Within LDA, a Ge atom occupying a B lattice site in AlBSb2 [R3m] (1 in every 7 substituted) is found to have an electronic density of states near the Fermi level (within about 0.4 eV) of 0.131 states/eV per atom.